Calculated properties

Calculations on Sc2S2Te (Immm) (+4.5% biaxial strain in the (100) plane, other dimensions held) with HSE06 yield a calculated smallest direct gap of 2.188 eV.
With QSGW, we obtain for RbGeH3 (R3m) (on the lattice of CsGeH3) a calculated smallest direct gap of 3.973 eV.
Calculations on rhombohedral MgPb3S4 (No. 166) with HSE06 yield a calculated smallest direct gap of 1.168 eV.
With r2SCAN0, we obtain for stannite SnZnCu2S4 (+3% uniaxial strain parallel to [100]) a calculated smallest direct gap of 1.940 eV.